Calculated properties

When Zr on the Hf site paired with N on the O site in monoclinic hafnia in P2₁/c (charge +2, spin 1/2, on the O site with 3 Hf at a mean 2.08 Å, about C1 symmetry, nucleus: Hf with 7 O at 2.03 to 2.26 Å, 3.1 Å from the atom with the most spin) is calculated with PBEsol on HSE06 geometries (remark: the isotropic part lacks core polarization), the isotropic hyperfine coupling constant of ¹⁷⁷Hf is 27.6 MHz and the axial part (A∥ − A_iso)/2 of the ¹⁷⁷Hf hyperfine tensor is 3.11 MHz.